Simulation summary

r²SCAN gives Y2Mg2Ru (space group #139) an energy of formation of -0.2 eV/atom. r²SCAN gives Ba2SrTi3O9 (space group #194) an energy of formation of -3.4 eV/atom. r²SCAN predicts that Sr2CoO3F (space group #129) has an energy of formation of -2.7 eV/atom. PBE gives Ni2TiSi (space group #225) an energy of formation of -0.6 eV/atom. r²SCAN gives Pt2CuZn (space group #225) an energy of formation of -0.4 eV/atom. r²SCAN predicts that RhNb3Se6 (space group #182) has an energy of formation of -0.9 eV/atom. r2SCAN+rVV10 predicts that RbTbS2 (space group #140) has an energy of formation of -1.9 eV/atom. r²SCAN gives MgSO3·5H2O (space group #1) an energy of formation of -1.3 eV/atom.